Computed values

reaction Ru(EtCp)(dmpd)* → Ru(CH3C(CH)CHC(CH2)CH3)(EtCp)* + H* on Ru(0001) precovered with 7.5 O per nm², 1.59 nm² cell, dmpd: 2,4-dimethylpentadienyl
functional: harmonic transition-state theory on rev-vdW-DF2
remark: this method missed its lab check on clean surfaces' barriers; any barrier to entering the layer is left out; may be too fast, as any rise to the separated fragments isn't counted
log10 of the reaction probability per collision from the gas (300 °C, if the layer doesn't block it): 0.0

bare Mo(110), reaction MoOF4 → MoF4* + O* at a full inhibitor layer of butanethiol (bound by BuSH → C4H9S* + ½ H2; 5.9 per nm²), less one molecule per cell,, 1.54 nm² cell
functional: rev-vdW-DF2//r2SCAN+rVV10
remark: not checked against measurements; the inhibitors move aside, over an unknown barrier; the top may be a constrained point on the way into the layer
transition-state energy (relative to the separated reactants): -0.94 eV
shift of the transition-state energy by the inhibitor (inhibited less uninhibited surface, each at its best site): 2.54 eV